First-principles data

## Li4Hf3S8 in R-3m
HSE06 results
computed lowest direct bandgap: 2.18 eV
computed SOC-corrected band gap: 2.11 eV
computed min. direct gap (incl. SOC): 2.11 eV

## Mo$_3$Te$_4$Se$_2$ in No. 156
HSE06 results
computed lowest direct bandgap: 0.61 eV
computed SOC-corrected band gap: 0.45 eV
computed min. direct gap (incl. SOC): 0.45 eV

## cesium promethium terbium oxide (Cs$_2$PmTbO$_4$) in No. 10
HSE06 results
remark: 4f levels left out
computed lowest direct bandgap: 3.92 eV

## Rb$_2$AgBr$_3$Cl in No. 38
r²SCAN+rVV10 results
computed lowest direct bandgap: 0.55 eV

## strontium calcium oxide (Sr$_2$CaO$_3$) in No. 164
HSE06 results
computed lowest direct bandgap: 5.07 eV
computed SOC-corrected band gap: 4.86 eV

## barium zirconium telluride (BaZrTe$_3$) in No. 62
HSE06 results
computed lowest direct bandgap: 0.35 eV
computed SOC-corrected band gap: 0.20 eV
computed min. direct gap (incl. SOC): 0.25 eV

## Ba$_2$AlSbTe$_5$ in No. 62
HSE06 results
computed lowest direct bandgap: 2.04 eV
computed SOC-corrected band gap: 1.89 eV
computed min. direct gap (incl. SOC): 1.90 eV

## LiSH in No. 26
HSE06 results
computed lowest direct bandgap: 4.70 eV
computed SOC-corrected band gap: 4.70 eV

## K$_3$AsS$_4$ in No. 62
HSE06 results
computed lowest direct bandgap: 3.31 eV
computed SOC-corrected band gap: 3.31 eV

## potassium magnesium oxide (K$_6$Mg$_2$O$_5$) in No. 12
HSE06 results
computed lowest direct bandgap: 3.10 eV
computed SOC-corrected band gap: 3.10 eV

## C$_{15}$H$_9$NO$_3$ in No. 2
HSE06 results
computed lowest direct bandgap: 3.30 eV
computed SOC-corrected band gap: 3.19 eV

## PbFe$_3$(CO$_3$)$_4$ in No. 5
HSE06 results
computed lowest direct bandgap: 3.67 eV
computed SOC-corrected band gap: 3.45 eV

## rubidium lithium hafnium selenide (RbLiHfSe$_3$) in No. 63
HSE06 results
computed lowest direct bandgap: 1.96 eV
computed SOC-corrected band gap: 1.76 eV
computed min. direct gap (incl. SOC): 1.85 eV

## ThICl3 in C2/m
HSE06 results
computed lowest direct bandgap: 4.37 eV
computed SOC-corrected band gap: 4.01 eV
computed min. direct gap (incl. SOC): 4.17 eV

## potassium thallium technetium chloride (KTlTcCl$_6$) in No. 163
HSE06 results
computed lowest direct bandgap: 2.84 eV

## Rb3AcV2O8 in P-3m1
HSE06 results
computed lowest direct bandgap: 5.20 eV
computed SOC-corrected band gap: 5.12 eV
computed min. direct gap (incl. SOC): 5.12 eV

## rubidium iron telluride (Rb$_2$FeTe$_2$) in No. 72
HSE06 results
computed lowest direct bandgap: 2.27 eV
computed SOC-corrected band gap: 2.25 eV

## Ba$_3$Sr$_3$As$_4$P$_2$ in No. 189
HSE06 results
computed lowest direct bandgap: 1.17 eV
computed SOC-corrected band gap: 0.66 eV

## C$_{16}$H$_{24}$N$_6$O$_{10}$ in No. 2
r²SCAN+rVV10 results
computed lowest direct bandgap: 1.40 eV

## Sb2OSeS in No. 12
HSE06 results
computed lowest direct bandgap: 1.64 eV
computed SOC-corrected band gap: 1.57 eV
computed min. direct gap (incl. SOC): 1.57 eV

## potassium thallium bismuth fluoride (K$_2$TlBiF$_6$) in No. 146
HSE06 results
computed lowest direct bandgap: 5.60 eV
computed SOC-corrected band gap: 4.68 eV
computed min. direct gap (incl. SOC): 4.90 eV

## silver vanadium oxide (Ag$_2$V$_2$O$_7$) in No. 43
HSE06 results
computed lowest direct bandgap: 1.93 eV

## La$_2$Sn$_2$O$_7$ pyrochlore
GW (G0W0 from r²SCAN) results
computed lowest direct bandgap: 4.91 eV
QP renormalization factor Z$_{VBM}$: 0.77
spectral weight of the quasiparticle peak at the CBM: 0.83
computed SOC-corrected band gap: 4.90 eV
computed min. direct gap (incl. SOC): 4.90 eV
experimental value: band gap 4.3 eV (pyrochlore), optical gap 3.93 eV (cubic, hydrothermal powder, 13 nm crystallites, from absorption edge, UV-vis diffuse reflectance)

## Cs2CaGeBr6 in Fm-3m
r²SCAN+rVV10 results
computed lowest direct bandgap: 3.54 eV